Simulation summary

OH-terminated α-cristobalite SiO2(101), 4.9 single SiOH/nm², reaction O-SiMe3* + WF6 → O-WF5* + SiMe3F (inhibitor's displacement; following O-H* + SiMe3(NMe2) → O-SiMe3* + HNMe2; the grafted Si is bonded to one O of the surface), 1.63 nm² surface cell | rev-vdW-DF2//r²SCAN+rVV10 (remark: not checked against measurements) | adsorption energy before reaction (negative if bound) -0.30 eV | reaction energy (from the separated reactants to the separated products) -0.19 eV | reaction energy (from the separated reactants to the adsorbed products, before desorption) -0.61 eV | desorption energy of the gaseous product 0.42 eV
H-terminated Si(110) except at the reaction site, reaction Ga(CH3)3(g) → Ga(CH3)2* + CH3* (dissociative adsorption) at two top atoms that surface each other across a trough (bare Si and bare Si), 1.25 nm² surface cell | rev-vdW-DF2//r²SCAN+rVV10 (remark: not checked against measurements) | adsorption energy before reaction (negative if bound) -0.42 eV | reaction energy (from the separated reactants to the product) -2.80 eV